DFT results

MgScO(BO₃) (#26) by r2SCAN meta-GGA (remark: without LO-TO splitting) => maximum zone-center phonon frequency (no LO-TO splitting) 1385 cm⁻¹
Zr3C (R-3m) by r2SCAN meta-GGA => λep 0.67, relative contribution of the three lowest phonon branches to λ 73 %, critical temperature for superconductivity 3.2 K, Tc (anisotropic) 5.3 K, critical temperature Tc estimated with McMillan's equation 3.5 K, Allen–Dynes Tc 3.7 K